Simulation summary

## Ga<sub>2</sub>O<sub>3</sub> (R-3, #148)
BLYP results
remark: doubtful: it includes the strain energy of another functional's geometry
formation energy from the elements: -1.79 eV atom⁻¹
lab value: Ga2O3 (β, monoclinic, C2/m): formation enthalpy -1089.1 kJ/mol

## S<sub>2</sub>SeSn<sub>4</sub>Te (Pm, #6)
PET-OMat-S (machine-learned potential) results
remark: doubtful: it includes the strain energy of another functional's geometry
formation energy from the elements: -0.38 eV atom⁻¹

## BaO<sub>6</sub>Pb<sub>2</sub>Sn (P4/mmm, #123)
MACE-MPA-0 (machine-learned potential) results
formation energy from the elements: -1.33 eV atom⁻¹

## CPb (P6<sub>3</sub>/mmc, #194)
PET-MAD-S 1.6 (machine-learned potential) results
formation energy from the elements: 1.90 eV atom⁻¹

## GePb<sub>4</sub>Sn<sub>3</sub> (P-43m, #215)
r²SCAN results
formation energy from the elements: 0.16 eV atom⁻¹

## GeHfO<sub>8</sub>Si<sub>2</sub> (I-4m2, #119)
LAK results
remark: doubtful: it includes the strain energy of another functional's geometry
formation energy from the elements: -2.77 eV atom⁻¹

## GaInTe<sub>3</sub> (R32, #155)
GGA-PBEsol results
formation energy from the elements: -0.15 eV atom⁻¹

## Li2BaSrF6 (P4/mmm)
GGA-PBEsol results
formation energy from the elements: -3.51 eV atom⁻¹

## GeSi<sub>7</sub>VW<sub>3</sub> (Imm2, #44)
SevenNet-0 (machine-learned potential) results
formation energy from the elements: -0.37 eV atom⁻¹

## Co<sub>3</sub>NiSi<sub>4</sub> (R3, #146)
GGA-PBE results
formation energy from the elements: -0.57 eV atom⁻¹

## Ga4InN5 (Immm)
PET-OMat-S (machine-learned potential) results
formation energy from the elements: 0.06 eV atom⁻¹

## S<sub>8</sub>Sn<sub>3</sub>Zr (R-3m, #166)
DFT-LDA results
formation energy from the elements: -0.74 eV atom⁻¹

## Ag<sub>2</sub>CuSn (P3m1, #156)
GGA-PBEsol results
formation energy from the elements: 0.15 eV atom⁻¹

## Hg<sub>4</sub>Se<sub>5</sub>Sn (I4/mmm, #139)
MS2 results
remark: doubtful: it includes the strain energy of another functional's geometry
formation energy from the elements: -0.15 eV atom⁻¹

## S<sub>5</sub>SbTa (I4mm, #107)
GGA-PBEsol results
formation energy from the elements: -0.15 eV atom⁻¹

## SSe<sub>5</sub>Zn<sub>6</sub> (R3, #146)
GGA-PBEsol results
formation energy from the elements: -0.69 eV atom⁻¹

## F<sub>6</sub>LuY (P2/m, #10)
optB88-vdW results
formation energy from the elements: -4.34 eV atom⁻¹

## LiO<sub>8</sub>Ti<sub>4</sub>Tl (F-43m, #216)
RPBE results
remark: doubtful: it includes the strain energy of another functional's geometry
formation energy from the elements: -2.43 eV atom⁻¹

## Ge<sub>2</sub>Ru<sub>3</sub>SiTa<sub>3</sub> (P-6, #174)
r²SCAN results
remark: doubtful: it includes the strain energy of another functional's geometry
formation energy from the elements: -0.47 eV atom⁻¹

## AuCo<sub>2</sub>In<sub>2</sub>Ni (P3m1, #156)
BLYP results
formation energy from the elements: 0.16 eV atom⁻¹

## AlGa<sub>3</sub>In<sub>4</sub>N<sub>8</sub> (Pm, #6)
PET-OMat-S+D3(BJ) (machine-learned potential) results
formation energy from the elements: -0.38 eV atom⁻¹

## Ga<sub>4</sub>PSb<sub>3</sub> (P-43m, #215)
r²SCAN results
formation energy from the elements: -0.25 eV atom⁻¹

## InGaAlSb3 (Imm2)
MACE-MPA-0+D3(BJ) (machine-learned potential) results
formation energy from the elements: -0.07 eV atom⁻¹

## La2Tl (P63/mmc)
PET-OMAD-S (machine-learned potential) results
formation energy from the elements: -0.37 eV atom⁻¹